According to r2SCAN+rVV10, BeCN2 [R3m] has a crystallographic density D_x of 2.28 g/cm³, an E_hull (compound itself excluded from the hull) of 131 meV per atom and a crystal binding energy relative to isolated atoms of 5.81 eV/atom.

At the r2SCAN level, TmIrPd8 intermetallic [P4/m, no. 83] shows a crystallographic density D_x of 12.97 g/cm³, an E_hull (compound itself excluded from the hull) of 86 meV per atom and a density of states at the Fermi level of 0.92 per eV per atom.

According to PBE, KVF6 [Fm-3m] has a crystallographic density D_x of 1.86 g/cm³, an E_hull (compound itself excluded from the hull) of -119 meV per atom and a crystal binding energy relative to isolated atoms of 4.52 eV/atom.

According to r2SCAN, TaNi2Si2 [I4/mmm] has a crystallographic density D_x of 9.31 g/cm³, an E_hull (compound itself excluded from the hull) of 103 meV per atom, a crystal binding energy relative to isolated atoms of 5.84 eV/atom and a density of states at the Fermi level of 0.44 per eV per atom.

According to r2SCAN+U, the potassium nickel vanadium bromide K2NiVBr6 [P2_1/c, no. 14] has a crystallographic density D_x of 4.03 g/cm³ and an E_hull (compound itself excluded from the hull) of 58 meV per atom.

At the r2SCAN level, LiBH4 [P63mc] shows a crystallographic density D_x of 0.74 g/cm³, an E_hull (compound itself excluded from the hull) of 48 meV per atom and a crystal binding energy relative to isolated atoms of 3.18 eV/atom. As measured, LiBH4 (Pnma) has a density of 660 kg/m³ (298 K).

At the r2SCAN+U+rVV10 level, Mn2O(OH)3 [C2/m, no. 12] shows a crystallographic density D_x of 3.81 g/cm³.

According to r2SCAN, Ho5Ni3Be intermetallic [C2/m, no. 12] has a crystallographic density D_x of 8.95 g/cm³, an E_hull (compound itself excluded from the hull) of 31 meV per atom and a density of states at the Fermi level of 0.76 per eV per atom.

At the PBE level, CaTaB4 [P6/mmm] shows a crystallographic density D_x of 7.02 g/cm³, an E_hull (compound itself excluded from the hull) of -14 meV per atom, a crystal binding energy relative to isolated atoms of 6.39 eV/atom and a density of states at the Fermi level of 0.31 per eV per atom.

At the PBE level, CoCu2Be2 intermetallic [I4/mmm, no. 139] shows a crystallographic density D_x of 6.94 g/cm³, an E_hull (compound itself excluded from the hull) of -48 meV per atom, a crystal binding energy relative to isolated atoms of 4.12 eV/atom and a density of states at the Fermi level of 0.23 per eV per atom.

According to PBE, Li2SnTeO6 [Pnn2] has a crystallographic density D_x of 5.18 g/cm³, an E_hull (compound itself excluded from the hull) of -4 meV per atom and a crystal binding energy relative to isolated atoms of 4.31 eV/atom.

At the r2SCAN level, the manganese iridium aluminum germanide Mn2Ir4AlGe [P4/mmm, no. 123] shows a crystallographic density D_x of 14.67 g/cm³, a crystal binding energy relative to isolated atoms of 5.86 eV/atom and a density of states at the Fermi level of 0.227 per eV per atom.

According to r2SCAN, the barium bismuth gallium oxide Ba3BiGaO3 [P6_3/m, no. 176] has a crystallographic density D_x of 6.11 g/cm³ and a crystal binding energy relative to isolated atoms of 4.62 eV/atom.

At the r2SCAN+rVV10 level, Cs3W2I9 [R3m] shows a crystallographic density D_x of 5.66 g/cm³, an E_hull (compound itself excluded from the hull) of 41 meV per atom and a crystal binding energy relative to isolated atoms of 3.15 eV/atom.

According to r2SCAN+U, the rubidium cobalt oxide RbCo2O4 [Cc, no. 9] has a crystallographic density D_x of 3.79 g/cm³.

According to PBE, Tb2Pt2Sn intermetallic [P4/mbm, no. 127] has a crystallographic density D_x of 12.23 g/cm³ and a density of states at the Fermi level of 0.46 per eV per atom.

At the PBE level, InSbO4 [P2/c] shows a crystallographic density D_x of 6.62 g/cm³ and a crystal binding energy relative to isolated atoms of 4.36 eV/atom. Experiment gives InSbO4 (monoclinic) a density of 6.89 g/cm³.

At the r2SCAN+U+rVV10 level, thortveitite-type manganese pyrovanadate shows a crystallographic density D_x of 3.90 g/cm³. As measured, Mn2V2O7 (C2/m) has a density of 3.79 g/cm³ (thortveitite type, pycnometry).

At the r2SCAN level, the magnesium iridium oxide Mg3IrO6 [R-3, no. 148] shows a crystallographic density D_x of 5.54 g/cm³ and a crystal binding energy relative to isolated atoms of 5.00 eV/atom.

According to r2SCAN+rVV10, the francium hafnium iodide Fr2HfI6 [Fm-3m, no. 225] has a crystallographic density D_x of 5.82 g/cm³ and an E_hull (compound itself excluded from the hull) of -75 meV per atom.

According to PBE, the lithium iridium silicide Li2IrSi3 [P6_3/mmc, no. 194] has a crystallographic density D_x of 5.60 g/cm³, an E_hull (compound itself excluded from the hull) of -72 meV per atom, a crystal binding energy relative to isolated atoms of 4.52 eV/atom and a density of states at the Fermi level of 0.27 per eV per atom.

According to r2SCAN+U, the barium molybdenum rhenium oxide Ba2MoReO6 [Fm-3m, no. 225] has a crystallographic density D_x of 8.01 g/cm³, an E_hull (compound itself excluded from the hull) of -14 meV per atom and a density of states at the Fermi level of 0.34 per eV per atom.

According to r2SCAN, the cesium gallium oxide CsGaO2 [Immm, no. 71] has a crystallographic density D_x of 4.52 g/cm³, an E_hull (compound itself excluded from the hull) of 107 meV per atom and a crystal binding energy relative to isolated atoms of 4.19 eV/atom.

At the r2SCAN+U level, SrAcMnFeO6 [P4/nmm, no. 129] shows a crystallographic density D_x of 7.26 g/cm³, an E_hull (compound itself excluded from the hull) of 35 meV per atom and a density of states at the Fermi level of 0.10 per eV per atom.

According to r2SCAN+U, ScVCl2F4 [P1] has a crystallographic density D_x of 3.11 g/cm³ and an E_hull (compound itself excluded from the hull) of 95 meV per atom.

According to r2SCAN+U, MnSi2B2O8 [P-3, no. 147] has a crystallographic density D_x of 3.33 g/cm³.

According to PBE, the gallium zirconium oxide GaZr5O8 [P-4m2, no. 115] has a crystallographic density D_x of 6.10 g/cm³, an E_hull (compound itself excluded from the hull) of 122 meV per atom, a crystal binding energy relative to isolated atoms of 7.09 eV/atom and a density of states at the Fermi level of 0.16 per eV per atom.

According to r2SCAN, the manganese lead antimonide Mn4PbSb3 [Cmcm, no. 63] has a crystallographic density D_x of 7.45 g/cm³, an E_hull (compound itself excluded from the hull) of 33 meV per atom, a crystal binding energy relative to isolated atoms of 3.07 eV/atom and a density of states at the Fermi level of 0.39 per eV per atom.

According to r2SCAN+U, the potassium nickel molybdenum oxide K8Ni2Mo3O16 [C2, no. 5] has a crystallographic density D_x of 2.89 g/cm³.

At the r2SCAN level, the barium lanthanum manganese oxide BaLaMnO4 [P4/mmm, no. 123] shows a crystallographic density D_x of 6.43 g/cm³, an E_hull (compound itself excluded from the hull) of 33 meV per atom, a crystal binding energy relative to isolated atoms of 5.90 eV/atom and a density of states at the Fermi level of 0.06 per eV per atom.

At the PBE level, lutetium oxide (Lu2O3) [C2/m, no. 12] shows a crystallographic density D_x of 8.55 g/cm³, an E_hull (compound itself excluded from the hull) of 146 meV per atom and a crystal binding energy relative to isolated atoms of 6.92 eV/atom. As measured, Lu2O3 (cubic, Ia-3) has a density of 9.41 g/cm³ (298 K).

According to r2SCAN, the cesium silver fluoride CsAg2F5 [I4_1md, no. 109] has a crystallographic density D_x of 4.73 g/cm³, an E_hull (compound itself excluded from the hull) of 117 meV per atom and a crystal binding energy relative to isolated atoms of 3.04 eV/atom.